First-principles data

AgTlSe(010) slab in Pnma, 11.5 Å film by r2SCAN meta-GGA -> EA 3.6 eV